Simulation summary

fluorinated anatase TiO$_{2}$ (101) surface bearing 5.2 terminal F/nm² and 5.2 bridging F/nm², after 0.9 O/nm² were each substituted by 2 F, cell area 1.16 nm² | r2SCAN+rVV10 (remark: a rebuilt layer, which a real surface needn't reach) | n$_{bb}$,broken per simulation cell: 3